DFT results

Calculations on tetragonal HfO2 (under 12 GPa pressure) with PBEsol (remark: doubtful) yield an ε(0) of 31. In experiments on HfO2 (phase not stated), the static permittivity is 25 (gate dielectric).
Calculations on CoPt2Ni in Cmmm with PBEsol yield a computed band-gap energy of 0.0 eV.
Calculations on AuCs2F4 in I4/mmm with PBEsol yield an a-axis lattice constant of 4.685 angstrom, a unit cell dimension c of 13.79 angstrom, a density of 5.911 g cm⁻³, an average nearest-neighbor distance of 2.392 angstrom and a maximum first-shell bond length around gold of 2.342 angstrom.
With PET-OMAD-S (machine-learned potential), we obtain for In4AsP3 in Cm (Cm order with 46% unlike pairs) an E_f of -0.2 eV atom⁻¹.
Calculations on Cd in Fm-3m with PBE yield a compression modulus of 48 GPa. In experiments on Cd (P63/mmc), the bulk modulus is 46.7 GPa (300 K).
Calculations on Fe2BiLaO6 in R3 (AFM stacking of FM (0001) layers) with LDA yield a volume of 12 Å^3/atom.
With PET-MAD-S 1.6 (machine-learned potential), we obtain for Li2TaNbO6 in R3 (+1.6% uniaxial strain along [11-20], other dimensions held) an energy difference ΔE with respect to the unstrained lattice of 1.724 meV atom⁻¹ and an axial stress under uniaxial loading (tensile positive) of 3.209 GPa.
Calculations on FeBiO3 in R3m with vdW-DF-C09 yield a total magnetic moment per atom of 0.0 μ_B/atom. In the lab, FeBiO3 (perovskite) shows a saturation moment per atom of 0.01 μB (in a saturating field, 5 K, weak ferromagnetism of canted antiferromagnet, epitaxial film, SQUID magnetometry).